Calculated properties

* nitrided SiO2 film on the Si(001) substrate, Si atom (bonded to 3 O at 1.61 to 1.63 Å and 1 N at 1.72 Å; 0.9 Å into the amorphous SiO2 from the interface) in a stack: PBEsol ΔSCF on HSE06 geometries (remark: atoms' shifts narrowly missed their lab check; one small model of the interface; the frozen core made Si's shifts 12% too large in test molecules; includes this model's interface dipole) Si 2p binding energy shift relative to the average inside the Si layer 3.22 eV, initial-state Si 2p CLS (vs. Si interior average) 1.48 eV, ΔBE(Si 2p) from final-state screening (vs. silicon interior average) 1.74 eV